Computed values

Formula & Symmetry & System & Theory & Remark & CBM effective mass [m_0] & lab value \\
\hline
tetragonal WO3 & P4/nmm, no. 129 & -2% (001) biaxial strain & LDA & doubtful & 0.24 & unstrained WO3 (P21/c): electron mass = 0.9 m_e (298 K, approximate value) \\
Ti2SiGeN4O2 & P1 & -0.5% biaxial strain in the (001) plane & PBEsol & - & 3.06 & - \\
AgCuBr2 & P3m1, no. 156 & - & PBE & - & 0.14 & - \\
W4S3Se5 & Cm & +1.5% biaxial strain in the (100) plane, other dimensions held & LDA & doubtful & 0.53 & - \\
spinel Ni2GeO4 & - & +1.5% (001) biaxial strain & mBJ & - & 0.42 & - \\
Bi2FeAlO6 & R-3, no. 148 & -2% (0001) biaxial strain & PBEsol & doubtful & 2.81 & - \\
In2GaAlAs4 & Pmm2 & -0.8% biaxial strain in the (100) plane & PBE & - & 0.04 & - \\
YInGa2O6 & P-3m1, no. 164 & - & SCAN & - & 0.31 & - \\
ordered Si0.5Ge0.5 & P21/m, no. 11 & -1% (001) biaxial strain & GFN1-xTB (tight binding) & doubtful: the gap is so narrow that the bands may be inverted & 0.39 & - \\
ScNbO4 & P-4m2, no. 115 & - & PBEsol & doubtful & 0.60 & - \\
2H-SiC & P63mc, no. 186 & -0.75% (0001) biaxial strain & r2SCAN & - & 0.35 & unstrained SiC (α, P63mc): electron mass = 0.6 m_e (averaged effective mass) \\
Al4Se3S & P3m1 & - & revPBE+D3(BJ) & - & 0.78 & - \\
vacancy-ordered double perovskite Cs2PbCl6 & Fm-3m, no. 225 & +0.75% axial strain in the [111] direction & PBE & - & 0.63 & - \\
Ca4ZrO6 & R-3c, no. 167 & - & PBE & doubtful & 1.34 & - \\
KLiTa2O6 & R3 & at 9 GPa & PBE & - & 0.93 & - \\
ZrSn4S8Se2 & P3m1, no. 156 & +0.5% (0001) biaxial strain & LDA & - & 0.53 & - \\
Y2Ni2SiTe & R3m, no. 160 & - & PBEsol & - & 0.48 & - \\
InGaAl5As7 & Cm, no. 8 & +1% axial strain in the [010] direction & vdW-DF-C09 & - & 0.08 & - \\
CaMgAsI & Pmm2 & - & TASK & - & 0.34 & - \\
ordered Sr0.5Ca0.5O & R-3m, no. 166 & -1.2% axial strain in the [0001] direction & PBE & - & 0.55 & - \\
Mg5ZnO6 & C2/m, no. 12 & +0.75% (010) biaxial strain & PBE & - & 0.32 & - \\
Au2BiAsO8 & C2, no. 5 & - & SCAN & - & 1.43 & - \\
RbOH & Cmcm, no. 63 & -2% (001) biaxial strain & PBE & - & 0.46 & - \\
ordered Ga0.25Al0.75As & Cm, no. 8 & [001]–[010] shear strain: +3% & r2SCAN & - & 0.17 & - \\
Cs2SnBr6 & Fm-3m, no. 225 & at the lattice parameters of Cs2SnI6 & PBEsol & - & 0.57 & - \\
Zr2SnPtS8 & C2/m, no. 12 & +1.2% (100) biaxial strain & PBE & - & 0.46 & - \\
ZrGeO4 & P4/nbm, no. 125 & - & TASK & - & 1.22 & - \\
KSbSe2 & P2/c, no. 13 & +4.5% axial strain in the [001] direction & PBE & - & 0.40 & - \\
BaAl2TiO6 & R32, no. 155 & - & vdW-DF & - & 1.09 & - \\
ordered CdBeS1.5Se0.5 & Pmm2, no. 25 & - & LDA & - & 0.20 & - \\
ordered Sn0.5Ge0.5O2 & C2/m, no. 12 & at the lattice parameters of SnSiO4 & PBEsol & - & 0.45 & - \\
HfGeSi2O8 & P3m1, no. 156 & at 3 GPa & r2SCAN & - & 0.62 & - \\